DFT results

Zn$_3$CdO$_4$ [Pmmm] / DFT-r2SCAN / volume 10.6 Å³/atom
HfAuCu$_4$ [F-43m] / MS-B86bl / volume 13.5 Å³/atom